Calculated properties

Ca2RuAsO6 (C2/m) by DFT (r2SCAN) => net magnetization 0.10 μB per atom
Fe8 Mn1 Ni1 (P3m1, trigonal) by PET-OMat-S (machine-learned potential) => C44 102.0 GPa, ν (Hill average) 0.207, longitudinal sound velocity vl (polycrystalline) 6.060 km/s, polycrystalline shear wave velocity 3.682 km/s, Debye temperature (elastic) 555.8 K